Calculated properties

Formula; Symmetry; System; Method; Remark; Result
hydroxylated monoclinic ZrO2(-111) surface (4.5 bridging OH/nm²); -; "surface O atom (bonded to H and 2 Zr; level with the surface's top heavy atom; one of 3 alike)"; r²SCAN on r²SCAN+rVV10 geometries; -; "atoms-in-molecules (AIM) charge on O in the ground state -1.29 e; QTAIM charge of O in the presence of the core hole, including the hole's charge -1.00 e"
amorphous HfO2 with 6.7 OH per nm²; -; O atom (bonded to Mo) of intact adsorbed MoOCl4, coverage 0.84 per nm²; r²SCAN on r²SCAN+rVV10 geometries; "one small patch, and a learned potential made the glass; at best metastable, as a reacted form is lower; a bond of the surface opens"; atoms-in-molecules (AIM) charge on O in the ground state -0.73 e
bare RuAl(110); -; "O atom (in CO; bonded to C; one of 2 alike) of reacted dicobalt hexacarbonyl tert-butylacetylene (split into C10H9Co2O4 (on Al and Ru), 2 × CO (on Ru) and H (on Ru)), coverage 1.00 per nm²"; r²SCAN on r²SCAN+rVV10 geometries; other products may be lower; "atoms-in-molecules (AIM) charge on O in the ground state -1.16 e; QTAIM charge of O in the presence of the core hole, including the hole's charge -0.73 e; Bader electron gain ΔN of the adsorbate in response to core ionization (overestimates the transferred charge) 1.02"
α-cristobalite SiO2(101) with 4.9 single silanols per nm²; -; "surface O atom (bonded to Si, and to Hf of the adsorbate; 0.3 Å below the adsorbate-free surface's top heavy atom) beside the adsorbed product of the step O-Hf(C5H5)(NMe2)2* + NH3 → O-Hf(NH2)(NMe2)2* + CpH (earlier: HfCp(NMe2)3 binds at O-H and loses NMe2 as HNMe2), coverage 0.61 per nm²"; r²SCAN on r²SCAN+rVV10 geometries; the product may have lower forms; "atoms-in-molecules (AIM) charge on O in the ground state -1.49 e; QTAIM charge of O in the presence of the core hole, including the hole's charge -0.84 e"
Ru(0001) surface with a 1/4 ML p(2×2) oxygen adlayer in hcp hollow sites; -; "surface O atom (bonded to 3 Ru, and to Al of the adsorbate; 0.1 Å above the adsorbate-free surface's top heavy atom) beside intact adsorbed AlCl3, coverage 0.99 per nm²"; r²SCAN on r²SCAN+rVV10 geometries; -; "atoms-in-molecules (AIM) charge on O in the ground state -1.22 e; QTAIM charge of O in the presence of the core hole, including the hole's charge -0.83 e"
HfZrO4; Pc; Si on Hf's site next to a vacancy of O, polar orthorhombic phase, Hf and Zr in alternate (001) planes, charge 0, on the O site with 2 Hf at 2.04 to 2.13 Å and 1 Zr at 2.17 Å; r²SCAN; -; average Bader charge of 2 O atoms 3.6 Å from the defect center -1.34 e
p(2×1)-O/Mo(110) (0.5 ML, threefold hollow); -; "surface O atom (bonded to 3 Mo, and to Hf of the adsorbate; 0.1 Å above the adsorbate-free surface's top heavy atom; one of 2 alike) beside intact adsorbed HfCl4, coverage 0.89 per nm²"; r²SCAN on r²SCAN+rVV10 geometries; at best metastable, as a reacted form is lower; "atoms-in-molecules (AIM) charge on O in the ground state -1.22 e; QTAIM charge of O in the presence of the core hole, including the hole's charge -0.81 e"
one additional O atom incorporated in an amorphous W36Si14N50 matrix; -; in one cell, at the most stable site, with nearby atoms Si 1.60, Si 1.65, W 2.65 Å away; r²SCAN; a learned potential made the glass; "AIM charge of O -1.63 e; approximate partial volume of O 6.0 Å³; change in the cell's magnetic moment on adding O 0.15 μB; maximum atomic displacement in the host (occurring for Si) 0.31 angstrom"
α-alumina; -; arsenic incorporated on the aluminum sublattice (As_Al), charge 0; r²SCAN; -; "average Bader charge of 3 O atoms 4.2 Å from the defect center -1.67 e; average Bader charge of 2 O atoms 5.0 Å from the defect center -1.67 e"
amorphous InGaZnO4 bearing 6.9 OH groups per square nanometer; -; "surface O atom (bonded to Ga and In; accepting an H bond from N; 1.2 Å below the adsorbate-free surface's top heavy atom) beside reacted Sn(NMe2)4 (turned into C8H25N4Sn (with H from the slab, on Ga and O)), coverage 0.86 per nm²"; r²SCAN on r²SCAN+rVV10 geometries; "one small patch, and a learned potential made the glass; the surface is metastable, as it has a lower form; other products may be lower"; "atoms-in-molecules (AIM) charge on O in the ground state -1.27 e; QTAIM charge of O in the presence of the core hole, including the hole's charge -0.77 e"
bare Cu(111); -; O atom (bonded to H and C) of intact adsorbed ethylene glycol, coverage 1.14 per nm²; r²SCAN on r²SCAN+rVV10 geometries; -; "atoms-in-molecules (AIM) charge on O in the ground state -1.20 e; QTAIM charge of O in the presence of the core hole, including the hole's charge -0.78 e; Bader electron gain ΔN of the adsorbate in response to core ionization (overestimates the transferred charge) 0.44"
rutile tin dioxide; P4_2/mnm; zinc incorporated on the tin sublattice (Zn_Sn), charge -2; r²SCAN; -; "average Bader charge of 6 O atoms 2.1 Å from the defect center -1.28 e; average Bader charge of 2 Sn atoms 3.1 Å from the defect center 2.57 e; average Bader charge of 4 O atoms 3.6 Å from the defect center -1.30 e; average Bader charge of 3 Sn atoms 3.7 Å from the defect center 2.57 e"